{"compound": "Zr8Cu", "space_group": "I4/mmm, no. 139", "method": "vdW-DF3-opt2", "density of states N(E) averaged over approximately E_F ± 0.2 eV [states/eV per atom]": 1.340}
{"compound": "BaZnSe2", "space_group": "P42/m", "system": "(101) surface, 12.8 Å film", "method": "DFT-HSE06", "average nearest-neighbor distance ⟨d_NN⟩ [angstrom]": 2.627, "extent of the slab's atomic coordinates along the surface normal [angstrom]": 11.05, "minimum interatomic distance [angstrom]": 2.310}
{"compound": "CaMg2Cu2", "space_group": "I4/mmm, no. 139", "method": "DFT-PBEsol", "ΔE_f [eV/atom]": -0.06}
{"compound": "Sc3GeN2", "space_group": "P6_3/mmc, no. 194", "system": "C atom occupying a N lattice site, 1 in 12", "method": "DFT-PBEsol", "density of states N(E) averaged over approximately E_F ± 0.4 eV [states/eV per atom]": 0.224}
{"compound": "Ti2TaNbN4", "space_group": "I4/mmm", "system": "S substituting for N (next to 1 Nb, 1 Ta and 4 Ti), 1 in 20", "method": "DFT-r2SCAN", "remark": "doubtful", "ΔE_sub [eV]": 2.34}
{"compound": "Co6Fe3Al2In", "space_group": "Immm, no. 71", "method": "DFT-PBEsol", "V/N [Å³ per atom]": 11.7}
{"compound": "Zn3V2O8", "space_group": "R-3m, no. 166", "method": "r2SCAN+D3(BJ)-ATM", "CBM effective mass [m_0]": 3.58}
{"compound": "(11-20)-oriented Mo2AlC surface", "space_group": "R3m, no. 160", "system": "4.5 Å film", "method": "DFT-r2SCAN", "γ_surf [J/m^2]": 2.56}
{"compound": "BaAg2Al2", "space_group": "I4/mmm", "system": "(100) surface, 8.9 Å film", "method": "MACE-MPA-0 (machine-learned potential)", "γ_surf [J/m^2]": 0.66}
{"compound": "rock-salt GaTe", "space_group": "Fm-3m", "system": "(110) surface, 6.1 Å film", "method": "DFT (LDA)", "density of states N(E) averaged over approximately E_F ± 0.2 eV [states/eV per atom]": 0.516}
{"compound": "ferroelectric LiTaO3", "space_group": "R3c", "method": "WC", "calculated largest energy gap near the Fermi level [eV]": 3.772, "calculated HOMO-LUMO gap [eV]": 3.772, "measured": "band gap 4.7 eV"}
{"compound": "Mg2Sc3Hf", "space_group": "P4/mmm, no. 123", "system": "neutral Sc self-interstitial, 24-atom cell", "method": "DFT-r2SCAN", "maximum atomic displacement in the host lattice [angstrom]": 2.991}
{"compound": "Ga5Al2N7", "space_group": "Imm2, no. 44", "system": "As atom occupying a N lattice site (site 4 of 4), 7.14% As", "method": "DFT-r2SCAN", "lattice parameter a [angstrom]": 3.211, "b lattice parameter [angstrom]": 22.59, "c [angstrom]": 4.522, "average distance from the impurity site to the 4 nearest atoms [angstrom]": 2.267, "change in average atomic volume [%]": 5.572}
{"compound": "Au4Sn2Sb", "space_group": "P2_1/m, no. 11", "system": "Ga atom occupying an Au lattice site (7-fold site), 1 in 16", "method": "optB88-vdW", "remark": "doubtful: it includes the strain energy of another functional's geometry", "ΔE_sub [eV]": 0.18}
{"compound": "ordered TaW4.5Mo0.5", "space_group": "I4/mmm, no. 139", "system": "neutral Ta monovacancy, 24-atom cell, from the pure elements", "method": "DFT-r2SCAN", "formation energy E_f [eV]": 4.60}
{"compound": "CaMg6Y", "space_group": "P-6m2, no. 187", "system": "neutral Y antisite on the Mg site (site 1 of 2), 48-atom cell", "method": "DFT-r2SCAN", "density of states N(E) averaged over approximately E_F ± 0.4 eV [states/eV per atom]": 0.659}
{"compound": "Zr6Al2P", "space_group": "P-62m, no. 189", "method": "DFT-r2SCAN", "lattice parameter a [angstrom]": 7.587, "c [angstrom]": 3.697}
{"compound": "In6AlN7", "space_group": "R3m, no. 160", "method": "DFT-PBEsol", "elastic constant C33 [GPa]": 270.2, "elastic constant C44 [GPa]": 47.57, "VRH Poisson's ratio": 0.326, "estimated Vickers hardness (empirical correlation) [GPa]": 8.430}
{"compound": "LaInOSe2", "space_group": "Aem2", "system": "(110) surface, 10.6 Å film", "method": "DFT-r2SCAN", "calculated energy gap [eV]": 1.93}
{"compound": "(001)-oriented Bi5Se8 surface", "space_group": "F-43m, no. 216", "system": "11.9 Å film", "method": "DFT-PBEsol", "WF [eV]": 5.29}
{"compound": "BaSrLaO3", "space_group": "C2/c, no. 15", "method": "DFT-r2SCAN", "mean interatomic distance between barium and its 6 nearest neighbouring atoms [angstrom]": 2.751, "mean interatomic distance between strontium and its 6 nearest neighbouring atoms [angstrom]": 2.622}
{"compound": "4H-SiC", "system": "B atom occupying a C lattice site (site 2 of 2), 1 in 16", "method": "DFT-r2SCAN", "remark": "doubtful", "ΔE_sub [eV]": 2.39}
{"compound": "Sr2HfZrO6", "space_group": "P4/m, no. 83", "method": "TASK", "photon energy at which the absorption coefficient reaches 10 μm⁻¹ [eV]": 5.693, "reflectance (589 nm) [%]": 9.959, "n(589 nm)": 1.922, "optical extinction coefficient at a wavelength of 589 nm": 0.000, "n(193 nm)": 2.417, "optical extinction coefficient at a wavelength of 193 nm": 0.453}
{"compound": "CaNi2In2", "space_group": "C2/m", "system": "(010) surface, 9.9 Å film", "method": "DFT-PBEsol", "γ_surf [J/m^2]": 1.14}